Computed values

compound; space group; method; net magnetic moment [μB per atom]
CoMn2S4; Imma; r2SCAN; 0.00